HC2N3 (Cmc21), (110) surface, 3.9 Å film / DFT-HSE06 / CBM depth below vacuum: 3.19 eV
rhombohedral KLi2AsBr6 (No. 148), (11-20) face, d_slab = 6.7 Å / DFT-PBEsol / CBM depth below vacuum: 4.01 eV
AgOF, (010)-oriented film, ~10 Å thick, indexed on the ordered crystal's axes, outermost Ag replaced by Au / vdW-DF-cx / CBM depth below vacuum: 5.70 eV
orthorhombic TlMnCl3 (thallium manganese chloride) (No. 62), (010) face, d_slab = 3.8 Å / DFT-r2SCAN / CBM depth below vacuum: 3.13 eV
Ba2N2At (C2/c), (010) surface, 8.8 Å film / rev-vdW-DF2 / CBM depth below vacuum: 2.12 eV
AgZnVO4 (I-4), (100) surface, 10.1 Å film / DFT-HSE06 / CBM depth below vacuum: 4.11 eV
rhombohedral MgCd4Te5 (No. 160), (11-20) face, d_slab = 9.2 Å / DFT-r2SCAN / CBM depth below vacuum: 3.61 eV
Sc2BiSbO8 (Cmmm), (010) surface, 10.4 Å film / DFT-r2SCAN / CBM depth below vacuum: 6.58 eV
monoclinic CaH2PbO2Br2 (No. 8), (010) face, d_slab = 5.8 Å / DFT-PBEsol / CBM depth below vacuum: 3.16 eV
tetragonal CdF2 (cadmium fluoride) (No. 136), (110) face, d_slab = 14.5 Å / DFT-r2SCAN / CBM depth below vacuum: 5.30 eV; vs measured: CdF2 (fluorite, Fm-3m): electron affinity 4 eV (single crystal, photoemission yield)
monoclinic InGa2As2Sb (No. 8), (010) face, d_slab = 8.4 Å / DFT-PBEsol / CBM depth below vacuum: 3.96 eV
rhombohedral Na4HgP2 (No. 166), (11-20) face, d_slab = 7.5 Å / HSE06@PBE / CBM depth below vacuum: 2.82 eV
MgTe (magnesium telluride), (010)-oriented film, ~14 Å thick, outermost Te replaced by S / DFT-HSE06 / CBM depth below vacuum: 3.20 eV
orthorhombic GeO2 (germania) (No. 62), (100) face, d_slab = 4.8 Å / DFT-PBEsol / CBM depth below vacuum: 4.83 eV
MgZnO2, (001)-oriented film, thickness ≈ 12 Å, indexed as {110} in the underlying cubic cell, Cd substituted for the outermost Zn / r2SCAN+D3(BJ) / CBM depth below vacuum: 3.65 eV
HfMnO4 (P2/c), (010) surface, 10.3 Å film / DFT-PBEsol (remark: not the ground state) / CBM depth below vacuum: 6.13 eV
Ba2Zn2PAsO (Cm), (010) surface, 8.1 Å film / DFT-r2SCAN / CBM depth below vacuum: 2.48 eV
orthorhombic GaAl2As3 (No. 31), (100) face, d_slab = 10.0 Å / DFT (LDA) / CBM depth below vacuum: 4.45 eV
CoFCl, atomically thin sheet / DFT-r2SCAN (remark: doubtful: it relaxed to a cell whose proportions differ from the given one's by over 8%) / CBM depth below vacuum: 5.04 eV
orthorhombic BaAg2Te2 (No. 62), (010) face, d_slab = 6.9 Å / HISS / CBM depth below vacuum: 2.90 eV
monoclinic Al3B2P4As (No. 8), (010) face, d_slab = 5.3 Å / DFT-r2SCAN / CBM depth below vacuum: 5.25 eV
Al3BNP3 (Cm), (010) surface, 8.7 Å film / vdW-DF3-opt2 / CBM depth below vacuum: 4.60 eV
monoclinic Al2O3 (aluminum oxide) (No. 14), (010) face, d_slab = 6.0 Å / HSE12s / CBM depth below vacuum: 3.15 eV; vs measured: Al2O3 (phase not stated): electron affinity 1.35 eV
FrScSe2 (P63/mmc), (11-20) surface, 6.0 Å film / N12-SX / CBM depth below vacuum: 1.87 eV
Ge3Se2Te (P21/m), (010) surface, 10.1 Å film / DFT-PBEsol / CBM depth below vacuum: 4.39 eV
CsSrSbBr6 (P312), (11-20) surface, 11.4 Å film / HSE12 (remark: doubtful: the cells may differ in a second way, such as a distortion that only some of them made, so their differences needn't come from the stated change) / CBM depth below vacuum: 3.56 eV
MgAgInSe3 (Cm), (010) surface, 4.2 Å film / optB88-vdW / CBM depth below vacuum: 3.91 eV
tetragonal Rb2NbO3F (No. 107), (100) face, d_slab = 8.0 Å / DFT-r2SCAN / CBM depth below vacuum: 0.92 eV
Ga4Se3Te3 (Cm), (010) surface, 4.0 Å film / DFT-r2SCAN / CBM depth below vacuum: 3.82 eV
rhombohedral Cd2STe (No. 160), (11-20) face, d_slab = 6.5 Å / DFT-r2SCAN / CBM depth below vacuum: 3.85 eV
tetragonal LaAgO (No. 129), (100) face, d_slab = 8.0 Å / MS0 / CBM depth below vacuum: 2.37 eV
SrY2S3 (P-3m1), (11-20) surface, 4.0 Å film / DFT-PBEsol / CBM depth below vacuum: 1.80 eV